Task: estimate the r2SCAN on r2SCAN+rVV10 geometries result for a surface Hf atom (bonded to 3 O and 4 F, and to F of the adsorbate; 2.1 Å below the adsorbate-free surface's top heavy atom) beside intact adsorbed XeF2 on fluorinated (-111) surface of monoclinic HfO2 with 18.3 F atoms per nm² (surface coverage 0.76 nm⁻²) (remark: the surface is metastable, as it has a lower form; a bond of the surface opens).
Answer: ground-state Bader charge of Hf 2.74 e and q_Bader(Hf) with the core hole (hole charge included) 2.93 e